PBEsol on HSE06 geometries run on diamond cubic Si (Fd-3m, No. 227), v_Si–v_Si pair, charge +1, spin 1/2, about C2h symmetry, nucleus: Si with 4 Si at 2.35 to 2.37 Å, 3.8 Å from the atom with the most spin, mean of 2 alike (remark: the ground state is unsure; not the lowest state that a search found; the isotropic part lacks core polarization) finished: isotropic ²⁹Si hyperfine coupling a = -17.3 MHz, axial ²⁹Si hyperfine coupling b (A∥ = a + 2b) = -2.69 MHz